Simulation summary

α-cristobalite SiO2(101) with a single-silanol density of 4.9 × 10^14 cm⁻², etch step (*NH)2(*O)SiF + HF(g) + NH3(g) → (*NH)(*O)SiF2···*NH2 + NH3(g) (HF adding across the Si-N back bond, with NH3 as the proton's relay; NH in place of two of the site's O neighbours), 1.63 nm² cell by HSE06-D3(BJ)//r2SCAN+rVV10 (remark: not checked against measurements) => ΔE_rxn (separated reactants → separated products) -0.43 eV, energy of the adsorbed products relative to the separated reactants, before desorption -0.95 eV, energy of the desorbed gaseous product relative to its adsorbed state 0.51 eV
InP, Sn–Cd complex (Sn_In–Cd_In), in its lowest form at each charge by HSE06 => relaxation volume of the defect with charge 0 0.0 Å^3, (dE_f/dε_∥)_min over orientations, (001) biaxial strain, tension positive, q = 0 -2 meV/%, biaxial strain coefficient of the defect formation energy ((001) plane, tensile positive), highest value over all orientations, charge state 0 1 meV/%, minimum ∂E_form/∂ε over orientations, uniaxial tension along [110] with lateral relaxation, charge state 0 -1 meV/%, strain derivative of the defect formation energy for uniaxial stress along [110] (tensile strain positive), charge state 0, maximum over defect orientations 1 meV/%